LaHTe (P-6m2) / r²SCAN / stiffness coefficient c11: 118 GPa / stiffness coefficient c12: 36.0 GPa / stiffness coefficient c13: 33.9 GPa / stiffness coefficient c33: 128 GPa / stiffness coefficient c44: 47.1 GPa
triclinic C24H42As2Br2Pd (P-1) / r2SCAN+rVV10 / stiffness coefficient c44: 4.7 GPa / stiffness coefficient c55: 5.6 GPa / stiffness coefficient c66: 6.4 GPa / stiffness coefficient c14: 0.6 GPa / stiffness coefficient c15: -1.2 GPa / stiffness coefficient c16: 1.3 GPa
orthorhombic EuAl2Ge (Pnma) / r²SCAN / stiffness coefficient c44: 42.0 GPa / stiffness coefficient c55: 46.1 GPa / stiffness coefficient c66: 58.7 GPa
tetragonal Y5NiRu4 (P4/mmm) / r²SCAN / stiffness coefficient c11: 209 GPa / stiffness coefficient c12: 63.9 GPa / stiffness coefficient c13: 66.4 GPa / stiffness coefficient c33: 199 GPa / stiffness coefficient c44: 38.5 GPa / stiffness coefficient c66: 38.7 GPa
orthorhombic Y5RhAu2 (Pbam) / r²SCAN / stiffness coefficient c44: 28.4 GPa / stiffness coefficient c55: 29.6 GPa / stiffness coefficient c66: 23.3 GPa
tetragonal MoPd7 (I4/mmm) / r²SCAN / stiffness coefficient c11: 273 GPa / stiffness coefficient c12: 164 GPa / stiffness coefficient c13: 164 GPa / stiffness coefficient c33: 262 GPa / stiffness coefficient c44: 96.4 GPa / stiffness coefficient c66: 105 GPa
monoclinic NH4La(C2O4)2 (P2_1/c) / r2SCAN+rVV10 / stiffness coefficient c46: 1.4 GPa
orthorhombic Y5In2O2 (Imma) / r²SCAN / stiffness coefficient c11: 143 GPa / stiffness coefficient c12: 44.5 GPa / stiffness coefficient c13: 40.0 GPa / stiffness coefficient c22: 113 GPa / stiffness coefficient c23: 62.4 GPa / stiffness coefficient c33: 119 GPa
BiPt3O8 (P63mc) / r²SCAN / stiffness coefficient c11: 233 GPa / stiffness coefficient c12: 118 GPa / stiffness coefficient c13: 71.7 GPa / stiffness coefficient c33: 80.3 GPa / stiffness coefficient c44: 32.8 GPa
triclinic CaW2O6 (P1) / r2SCAN+U / stiffness coefficient c44: 72.5 GPa / stiffness coefficient c55: 63.7 GPa / stiffness coefficient c66: 138 GPa / stiffness coefficient c14: -0.2 GPa / stiffness coefficient c15: 1.7 GPa / stiffness coefficient c16: -4.7 GPa
trigonal CaAgGaF6 (P-31c) / r²SCAN / stiffness coefficient c11: 108 GPa / stiffness coefficient c12: 72.5 GPa / stiffness coefficient c13: 36.3 GPa / stiffness coefficient c33: 37.6 GPa / stiffness coefficient c44: 13.2 GPa / stiffness coefficient c15: 4.3 GPa
tetragonal AgInGeSe4 (I-4) / r2SCAN+rVV10 / stiffness coefficient c11: 52.2 GPa / stiffness coefficient c12: 28.6 GPa / stiffness coefficient c13: 30.5 GPa / stiffness coefficient c33: 50.8 GPa / stiffness coefficient c44: 24.9 GPa / stiffness coefficient c66: 28.2 GPa
monoclinic SrGaSn3 (C2/m) / r²SCAN / stiffness coefficient c46: -10.2 GPa
tetragonal Sc4MgPd3 (P4/mmm) / r²SCAN / stiffness coefficient c11: 148 GPa / stiffness coefficient c12: 69.5 GPa / stiffness coefficient c13: 78.1 GPa / stiffness coefficient c33: 122 GPa / stiffness coefficient c44: 43.8 GPa / stiffness coefficient c66: 29.3 GPa
orthorhombic Sr3Al3Ge2 (Cmcm) / r²SCAN / stiffness coefficient c44: 33.5 GPa / stiffness coefficient c55: 41.6 GPa / stiffness coefficient c66: 30.5 GPa
ZrMn5Al7 (Cm) / r²SCAN / stiffness coefficient c44: 71.3 GPa / stiffness coefficient c55: 82.3 GPa / stiffness coefficient c66: 63.6 GPa / stiffness coefficient c15: 26.4 GPa / stiffness coefficient c25: -9.0 GPa / stiffness coefficient c35: 5.3 GPa
SrCu2Al (P63/mmc) / r²SCAN / stiffness coefficient c11: 148 GPa / stiffness coefficient c12: 47.0 GPa / stiffness coefficient c13: 15.8 GPa / stiffness coefficient c33: 96.5 GPa / stiffness coefficient c44: 13.6 GPa
monoclinic NbIr (P2_1/m) / r²SCAN / stiffness coefficient c11: 458 GPa / stiffness coefficient c12: 153 GPa / stiffness coefficient c13: 140 GPa / stiffness coefficient c22: 430 GPa / stiffness coefficient c23: 211 GPa / stiffness coefficient c33: 468 GPa
tetragonal Ba5Tm8Zn4O21 (I4/m) / r²SCAN / stiffness coefficient c16: 7.6 GPa
tetragonal Ti2MoNi (P4/mmm) / r²SCAN / stiffness coefficient c11: 249 GPa / stiffness coefficient c12: 165 GPa / stiffness coefficient c13: 106 GPa / stiffness coefficient c33: 287 GPa / stiffness coefficient c44: 33.3 GPa / stiffness coefficient c66: 43.3 GPa
ZnCrSiO5 (P-1) / r2SCAN+U / stiffness coefficient c24: 15.0 GPa / stiffness coefficient c25: 4.1 GPa / stiffness coefficient c26: -19.4 GPa / stiffness coefficient c34: -5.7 GPa / stiffness coefficient c35: -25.0 GPa / stiffness coefficient c36: -8.4 GPa
monoclinic Y2IrSn2 (C2/m) / r²SCAN / stiffness coefficient c11: 162 GPa / stiffness coefficient c12: 54.8 GPa / stiffness coefficient c13: 53.8 GPa / stiffness coefficient c22: 150 GPa / stiffness coefficient c23: 77.5 GPa / stiffness coefficient c33: 134 GPa
monoclinic Sc4GeBiTe2 (P2/m) / r2SCAN+rVV10 / stiffness coefficient c46: 16.2 GPa
Sr2IrGa2 (C2/m) / r²SCAN / stiffness coefficient c46: 5.3 GPa
trigonal ZnS (P3m1) / r²SCAN / stiffness coefficient c11: 129 GPa / stiffness coefficient c12: 59.7 GPa / stiffness coefficient c13: 45.0 GPa / stiffness coefficient c33: 148 GPa / stiffness coefficient c44: 30.4 GPa / stiffness coefficient c14: 0.0 GPa
monoclinic Ca2CuP2 (C2/m) / r²SCAN / stiffness coefficient c44: 46.7 GPa / stiffness coefficient c55: 61.3 GPa / stiffness coefficient c66: 30.3 GPa / stiffness coefficient c15: -19.5 GPa / stiffness coefficient c25: -2.9 GPa / stiffness coefficient c35: -6.2 GPa
orthorhombic NbW3S8 (Pmm2) / r2SCAN+rVV10 / stiffness coefficient c11: 240 GPa / stiffness coefficient c12: 9.4 GPa / stiffness coefficient c13: 58.9 GPa / stiffness coefficient c22: 56.3 GPa / stiffness coefficient c23: 9.6 GPa / stiffness coefficient c33: 238 GPa
triclinic TiV3Mo3 (P-1) / r²SCAN / stiffness coefficient c11: 249 GPa / stiffness coefficient c12: 161 GPa / stiffness coefficient c13: 162 GPa / stiffness coefficient c22: 265 GPa / stiffness coefficient c23: 148 GPa / stiffness coefficient c33: 278 GPa
hexagonal Ta4GeB2As (P-6m2) / r²SCAN / stiffness coefficient c11: 293 GPa / stiffness coefficient c12: 156 GPa / stiffness coefficient c13: 158 GPa / stiffness coefficient c33: 346 GPa / stiffness coefficient c44: 190 GPa
chalcopyrite BeSiAs2 / r²SCAN / stiffness coefficient c11: 147 GPa / stiffness coefficient c12: 51.6 GPa / stiffness coefficient c13: 52.2 GPa / stiffness coefficient c33: 149 GPa / stiffness coefficient c44: 78.0 GPa / stiffness coefficient c66: 77.2 GPa
monoclinic Ba3Au4Ge2 (C2/m) / r²SCAN / stiffness coefficient c11: 77.8 GPa / stiffness coefficient c12: 38.4 GPa / stiffness coefficient c13: 37.1 GPa / stiffness coefficient c22: 104 GPa / stiffness coefficient c23: 42.6 GPa / stiffness coefficient c33: 81.8 GPa
monoclinic V5Ru2 (C2/m) / r²SCAN / stiffness coefficient c11: 409 GPa / stiffness coefficient c12: 147 GPa / stiffness coefficient c13: 166 GPa / stiffness coefficient c22: 434 GPa / stiffness coefficient c23: 158 GPa / stiffness coefficient c33: 418 GPa